First-principles data

At the rev-vdW-DF2 level, atomic H adsorbed on Si-terminated IrSi(011) (axes b < a < c) precovered with 8.9 CH3 per nm² (1.57 nm² cell) (remark: the layer has a lower arrangement that the search missed) shows a shortest bond from adsorbate H to surface Ir of 1.60 Å.